DFT results

r2SCAN+rVV10 with HSE06 band edges gives a LiRhO₂(0001)/ZnGeN₂(120) heterostructure a valence offset (film less substrate) of -0.355 eV and a conduction offset (film less substrate) of -0.237 eV. r2SCAN+rVV10 with HSE06 band edges predicts that SnS₂/HfS₃ bilayer has an electron barrier from the lower sheet into the upper of -0.269 eV. Measurements on Au on Al2O3 (amorphous) find a Schottky barrier for electrons of 4.1 eV (ALD film on (100) Si, not crystallized, internal photoemission). r2SCAN+rVV10 with HSE06 band edges gives Fm-3m Au(111) on R-3c Al2O3(01-12) (remark: this method failed a lab check: a barrier's change between two metals on one substrate) an electron barrier of 4.44 eV and a hole barrier of 3.75 eV. r²SCAN predicts that Nb₂CuSi₂ [Immm] has a net moment of 0.0 μB per atom. r2SCAN+rVV10 gives a HgF₂(111)/SnSe₂(0001) junction a work of separation of 0.500 J/m², a shortest distance across of 3.11 Å and an interface dipole of 0.859 eV. r2SCAN+rVV10 gives an Ac(111)/LiCl(100) junction, lattice match 2 (remark: this method failed a lab check: work of separation) a work of separation of 0.374 J/m². r2SCAN+rVV10 predicts that a NaBr(100)/Rb₂HgO₂(001) junction, lattice match 2 has a work of separation of 0.216 J/m², a shortest distance across of 2.23 Å and an interface dipole of 1.23 eV. r2SCAN+rVV10 with HSE06 band edges predicts that P42/mnm MgF2(110) on P21 Te2O5(001), fit 2 has a valence offset (film less substrate) of -2.53 eV and a conduction offset (film less substrate) of 3.77 eV. r2SCAN with HSE06 band edges predicts that Si(111) contacted by PtGe has an electron barrier of 0.656 eV and a hole barrier of 0.463 eV. Experiment gives CrBe2 (P63/mmc) a density of 4.34 g/cm³ (X-ray density). GGA-PBEsol gives C14 Laves phase CrBe₂ a density of 4.47 g/cm³, an energy above competing phases of -89 meV/atom and a states at Fermi level of 0.29 per eV per atom. r2SCAN+rVV10 with HSE06 band edges predicts that a ZnSe₂(110)/hexagonal MoTe₂(0001) heterostructure has a valence offset (film less substrate) of 0.00813 eV and a conduction offset (film less substrate) of 0.452 eV. r2SCAN+rVV10 predicts that a ZnSe(110)/K₃OI(100) junction has a work of separation of 0.678 J/m², a shortest distance across of 1.84 Å and an interface dipole of 1.87 eV. r2SCAN with HSE06 band edges predicts that a LaTa gate on amorphous HfSiO₄ (remark: a learned potential made the glass; doubtful) has a hole barrier of 5.04 eV. r²SCAN gives a Sb₃Hf gate on amorphous HfO₂ (remark: a learned potential made the glass; this method failed a lab check: effective work function on HfO₂) an effective work function of 4.19 eV. r2SCAN+rVV10 gives a PbSe(100)/Bi₂GeTe₄(0001) junction, lattice match 2 a work of separation of 0.327 J/m², a shortest distance across of 3.56 Å and an interface dipole of -0.141 eV. r2SCAN+rVV10 gives Fm-3m YN(100) on Pm-3m CsPbF3(100) a work of separation of 1.07 J/m², a shortest distance across of 2.30 Å and an interface dipole of -0.321 eV. r2SCAN+rVV10 gives P63/mmc Ru(0001) on R-3m Sr3V2O8(0001) a shortest distance across of 2.32 Å and an interface dipole of 3.92 eV. a dielectric-dependent hybrid + SOC gives the junction between PbSnO3 and Pb0.5Ba0.5HfO3 grown on Pb0.5Ba0.5HfO3(001) (remark: this method failed a lab check: barrier for electrons) an electron barrier from the first layer into the second of 1.51 eV. r2SCAN+rVV10 with HSE06 band edges predicts that a MgO(100)/SnO(001) heterostructure has a valence offset (film less substrate) of -2.32 eV and a conduction offset (film less substrate) of 4.13 eV. r²SCAN predicts that MoSi2 on Si(110) has an interface energy of 1.75 J/m². r2SCAN+rVV10 with HSE06 band edges gives SrO-ended SrTiO₃(001) with a Fe(110) overlayer an electron barrier of 0.288 eV. r²SCAN predicts that TiTaWGeC₂ [P6₃mc] has a bulk modulus of 233 GPa. r2SCAN+rVV10 gives a ThO₂(110)/CuGaSe₂(110) junction a work of separation of 1.24 J/m², a shortest distance across of 1.87 Å and an interface dipole of -2.83 eV. r2SCAN+rVV10 predicts that a CdF₂(111)/ScPO₄(100) junction has a work of separation of 1.09 J/m², a shortest distance across of 1.99 Å and an interface dipole of -0.300 eV. r2SCAN+rVV10 with HSE06 band edges gives a ZnF₂(100)/SnO₂(100) heterostructure, lattice match 2 a valence offset (film less substrate) of -1.14 eV and a conduction offset (film less substrate) of 2.16 eV. r2SCAN+rVV10 predicts that the Y(0001)–GaTe monolayer interface (remark: the sheet didn't stay whole) has a unrelaxed work of separation of 2.78 J/m², a spacing of 2.38 Å, a work function of the contact of 3.34 eV and a change of vacuum level on adding the sheet of 1.23 eV. r2SCAN+rVV10 with HSE06 band edges gives Sr₂Nb₅O₉(001) on a MgO(100) substrate (remark: this method failed a lab check: a barrier's change between two metals on one substrate) an electron barrier of 3.26 eV and a hole barrier of 3.43 eV. r²SCAN gives InGaAs₂(001) contacted by Er an interface energy of -3.10 J/m². r2SCAN+rVV10 gives a GaF₃(10-14)/Ge(110) junction a work of separation of 1.02 J/m², a shortest distance across of 1.95 Å and an interface dipole of 2.63 eV. r²SCAN gives a Mg gate on amorphous HfSiO₄ (remark: a learned potential made the glass) a work function of the parted electrode of 3.52 eV. r2SCAN+rVV10 gives Fm-3m MgO(100) on P4/nmm LaOBr(001), fit 2 a work of separation of 0.258 J/m², a shortest distance across of 3.19 Å and an interface dipole of 0.0522 eV. r2SCAN+rVV10 gives a Nb(110)/LiF(100) junction (remark: this method failed a lab check: work of separation) a work of separation of 0.494 J/m².